LAK on r2SCAN geometries run on amorphous form of InGaZnO4, O atom (bonded to 2 Ga and 1 Zn; 3.73 Å from the defect) at interstitial H (charge +1; as a hydroxyl; nearest metals Ga at 2.5 Å, Ga at 2.6 Å, In at 2.6 Å, Ga at 2.9 Å and Zn at 3.1 Å) (remark: such values missed their lab check; a learned potential made the glass) finished: electric quadrupole coupling constant C_Q of the O-17 nucleus = 4.28 MHz
r2SCAN run on amorphous In-Ga-Zn oxide (In:Ga:Zn = 4:2:3), O atom (bonded to 1 In, 1 Ga and 1 Zn; 3.55 Å from the defect) at an O vacancy (charge 0; the missing O was bonded to 2 In and 1 Ga; nearest metals Ga at 1.4 Å, In at 1.8 Å, In at 2.3 Å, Zn at 2.7 Å and Zn at 3.4 Å) (remark: such values missed their lab check; a learned potential made the glass) finished: electric quadrupole coupling constant C_Q of the O-17 nucleus = 5.93 MHz, EFG asymmetry parameter η = 0.10
r2SCAN run on amorphous mixed oxide of indium, gallium and zinc in the atomic proportions 4:1:1, O atom (bonded to 3 In; 2.56 Å from the defect) at interstitial H (charge +1; as a hydroxyl; nearest metals In at 2.6 Å, Zn at 2.6 Å, In at 2.7 Å, In at 2.8 Å and Ga at 3.2 Å) (remark: such values missed their lab check; a learned potential made the glass; the sign means little, as η is near 1) finished: electric quadrupole coupling constant C_Q of the O-17 nucleus = 5.53 MHz, EFG asymmetry parameter η = 0.91
LAK on r2SCAN geometries run on amorphous In-Ga-Zn oxide (In:Ga:Zn = 1:2:1), O atom (bonded to 1 In, 1 Ga and 1 Zn; 2.84 Å from the defect) at an O vacancy holding two H (charge +2; as one H on metal and a hydroxyl; the missing O was bonded to 1 In, 2 Ga and 1 Zn; nearest metals Ga at 1.7 Å, Ga at 2.2 Å, In at 2.4 Å, Zn at 2.5 Å and Zn at 3.6 Å) (remark: such values missed their lab check; a learned potential made the glass) finished: electric quadrupole coupling constant C_Q of the O-17 nucleus = 4.71 MHz
r2SCAN run on In-Zn-O in the amorphous phase (In:Zn at. ratio 5:1), O atom (neighbours In at 2.14 Å (which has 6 O), In at 2.20 Å (5 O), In at 2.21 Å (6 O), In at 2.23 Å (6 O); 3.87 Å from the defect) at interstitial H (charge -1; as H on metal; nearest metals In at 1.9 Å, In at 2.0 Å, In at 2.7 Å, In at 2.9 Å and In at 3.4 Å) (remark: such values missed their lab check; a learned potential made the glass; usually not the lowest form at this charge; includes a lasting rearrangement of the glass) finished: electric quadrupole coupling constant C_Q of the O-17 nucleus = -1.74 MHz, EFG asymmetry parameter η = 0.74
LAK on r2SCAN geometries run on amorphous mixed oxide of indium, gallium and zinc in the atomic proportions 2:1:2, O atom (bonded to 2 In, 1 Ga and 1 Zn; 3.96 Å from the defect) at interstitial H (charge +1; as a hydroxyl; nearest metals Ga at 2.3 Å, Zn at 2.4 Å, Ga at 2.5 Å, Ga at 2.9 Å and In at 3.3 Å) (remark: such values missed their lab check; a learned potential made the glass; includes a lasting rearrangement of the glass) finished: electric quadrupole coupling constant C_Q of the O-17 nucleus = -1.40 MHz